First-principles data

Q: What does HSE give for rutile VO2 [P42/mnm] (remark: without LO-TO splitting)?
A: The highest phonon wavenumber at q = 0 (without LO–TO splitting) is 795 cm⁻¹.
Experiment gives VO2 (low-temperature phase, P21/c) a highest zone-centre phonon of 710 cm⁻¹ (infrared-active, E perpendicular to a_m, infrared spectroscopy).

Task: estimate the PET-OMat-S (machine-learned potential) result for tetragonal Tl2HgSiSe4 [No. 121] (-1.5% isotropic strain within the (100) plane).
Answer: volume 28 Å³/atom

Task: estimate the r²SCAN result for hexagonal Ti4AlN2S [No. 187].
Answer: electronic density of states near the Fermi level (within about 0.2 eV) 0.487 states/eV per atom

Q: What does HSE give for monoclinic Mg2ZnC3N6 [No. 12]?
A: The calculated band gap is 4.4 eV.

Task: estimate the HSE result for Mg3Nb2O8 [C2/m] (-4.5% uniaxial strain along [001]).
Answer: distance from niobium to the furthest atom in its first coordination sphere 1.908 Å and average strain perpendicular to the loading direction 1.139 %

Task: estimate the r2SCAN+SOC result for orthorhombic Sc4As3S [No. 65] (-1% isotropic strain within the (001) plane).
Answer: electronic density of states near the Fermi level (within about 0.2 eV) 0.228 states/eV per atom, elastic strain energy 2.539 meV per atom and average of the two in-plane principal stresses (tension taken as positive) -2.087 GPa

Task: estimate the r²SCAN result for delta-YH2 [Fm-3m].
Answer: formation energy per atom -0.8 eV/atom
Experimentally, it has a formation enthalpy of -54 kcal/mol (298.15 K).

Q: What does TASK give for monoclinic Zr3S5Se [No. 8] (using the Sn3S5Se cell parameters)?
A: The calculated band gap is 1.6 eV.